{"compound": "tetragonal Li2MgCl4", "space_group": "P4_122, tetragonal", "method": "a search for hops corrected in HSE06 (with a learned potential, which alone relaxed some or all structures)", "migration barrier for Mg by vacancies along the easiest path, by HSE06 [eV]": 0.85}
{"compound": "hexagonal Mg38TeSe31S6", "space_group": "P-6, hexagonal", "system": "ion: Mg, by: vacancy, directions: 1", "method": "a search for hops corrected in HSE06 (with a learned potential, which alone relaxed some or all structures)", "migration barrier for Mg by vacancies along the easiest path, by HSE06 [eV]": 0.17}
{"compound": "MgSc2Se4", "space_group": "Imma", "system": "ion: Mg, by: vacancy, directions: 1", "method": "a search for hops corrected in HSE06 (with a learned potential, which alone relaxed some or all structures)", "migration barrier for Mg by vacancies along the easiest path, by HSE06 [eV]": 0.67}